First-principles data

Q: What does optB88-vdW//rev-vdW-DF2 give for atomic Cl adsorbed on Mo(321) precovered with 9.0 Cl per nm² (1.11 nm² cell) (remark: the same calculation in rev-vdW-DF2 missed its lab check on clean surfaces; the layer rearranges into a higher form than its reference, and a lower one may exist)?
A: The binding energy to the surface (negative if bound) is -3.24 eV and the adsorption energy relative to that on the clean surface (positive = destabilized) is 1.43 eV.

Q: What does r²SCAN give for the Σ5 (110)/(7-10)[001] asymmetric tilt grain boundary in bcc Nb (remark: may depend on the cell's size)?
A: The minimum Nb–Nb separation is 2.57 Å.